Si(110) with 100% of its topmost atoms present as Si–H (one H each), band of the antisymmetric Hf-Cl stretch of Cl bonded to Hf (2 modes per cell) at the reacting site after the step Si-H* + HfCl4 → Si-HfCl3* + HCl, 1.3 nm² cell by GGA-PBEsol (remark: not checked against measurements; the product may have lower forms) → infrared intensity (per cell, field normal to the surface) 1.7 km/mol
α-cristobalite SiO2(101) slab bearing 4.9 single silanols (≡Si-OH) per square nanometer of surface, band of the bend of OH bonded to Mo (one mode per cell) at the reacting site after the step O-MoCl4* + H2O + H2O → O-MoCl3(OH)* + HCl + H2O (earlier: MoCl5 binds at O-H and loses Cl as HCl), 1.6 nm² cell by GGA-PBEsol (remark: not checked against measurements; the product may have lower forms) → infrared intensity (per cell, field normal to the surface) 15 km/mol
bare AlN(10-10), band of the antisymmetric deformation of CH3 bonded to N (the higher in wavenumber of 2 such; 2 modes per cell) at the reacting site after the step SiMe3(NMe2) → SiMe3* + NMe2*, 0.9 nm² cell by GGA-PBEsol (remark: not checked against measurements; the product may have lower forms; rough, from few k-points) → infrared intensity (per cell, summed over both in-plane directions) 5.5 km/mol
bare ruthenium (0001) substrate, band of the Ru-C stretch of CH2 bonded to C and three Ru (mixed with the skeletal bend at Ru bonded to C and 9 Ru; one mode per cell) at the reacting site before the step Et* + H* → C2H6 (earlier: C2H6 dissociates at a bond to H), 1.0 nm² cell by rev-vdW-DF2 (remark: not checked against measurements) → infrared intensity (per cell, field normal to the surface) 0.3 km/mol
Ge(111), with one H on each top Ge atom, band of the antisymmetric Hf-Cl stretch of Cl bonded to Hf (2 modes per cell) at the reacting site after the step Ge-H* + HfCl4 → Ge-HfCl3* + HCl, 1.2 nm² cell by rev-vdW-DF2 (remark: not checked against measurements; the product may have lower forms) → infrared intensity (per cell, field normal to the surface) 0.0 km/mol
β-Si3N4(0001) (NH2: 6.0 nm⁻², NH: 6.0 nm⁻²), band of the twist of NH2 bonded to two Si (mixed with the Mo-N stretch of N bonded to Mo and Si; the higher in wavenumber of 2 such; one mode per cell) at the reacting site after the step N-MoF5* + NH3 → N-MoF4(NH2)* + HF (earlier: MoF6 binds at N-H and loses F as HF; one surface proton had also moved), 1.5 nm² cell by GGA-PBEsol (remark: not checked against measurements; the product may have lower forms; rough, from few k-points) → infrared intensity (per cell, summed over both in-plane directions) 210 km/mol
GaN(10-10), with one OH on each top Ga and one H on each top N, band of the bend of NH bonded to three Ga (the higher in wavenumber of 2 such; 10 modes per cell), 1.0 nm² cell by r2SCAN+rVV10 (remark: not checked against measurements) → infrared intensity (per cell, field normal to the surface) 19 km/mol
amorphous InGaZnO4 with 6.9 OH per nm², band of the O-H stretch of OH bonded to two Zn (the lower in wavenumber of 2 such; one mode per cell), 1.2 nm² cell by r2SCAN+rVV10 (remark: not checked against measurements; one small patch, and a learned potential made the glass) → infrared intensity (per cell, field normal to the surface) 13 km/mol
hydroxylated alpha-Al2O3 (0001) carrying 15.3 × 10¹⁴ bridging OH/cm², band of the bend of OH bonded to two Al (the highest in wavenumber of 4 such; one mode per cell) at the reacting site after the step O-H* + O-MoF5* → (O)2MoF4* + HF (earlier: MoF6 binds at O-H and loses F as HF), 1.4 nm² cell by GGA-PBEsol (remark: not checked against measurements; the product may have lower forms; rough, from few k-points) → infrared intensity (per cell, summed over both in-plane directions) 51 km/mol
hydroxylated bixbyite-type In2O3(111) (3.4 bridging OH nm⁻²), band of the bend of OH bonded to three In (the higher in wavenumber of 2 such; one mode per cell) at the reacting site after the step O-H* + HfCl4 → O-HfCl3* + HCl, 1.8 nm² cell by r2SCAN+rVV10 (remark: not checked against measurements; the product may have lower forms) → infrared intensity (per cell, field normal to the surface) 0.9 km/mol